First-principles data

Crystal; Symmetry; System; Functional; Result
Pb7Bi2VO12; C2; -; DFT (r2SCAN); largest spin moment on one atom 0.910 μB
hafnium zirconium ruthenium nitride (HfZrRuN3); P-3m1; -; DFT-PBEsol; density of states within about 0.4 eV of the Fermi level 0.223 states/eV per atom
ordered PbTe0.25Se0.75; Pm-3m; ε_[111] = -1.2%, uniaxial; DFT-PBEsol; volume 29.5 Å³ per atom
TiTaW2; Cmm2; -; DFT (r2SCAN); "density of states within about 0.2 eV of the Fermi level 1.120 states/eV per atom; mean Fermi velocity 3.542 10⁵ m/s"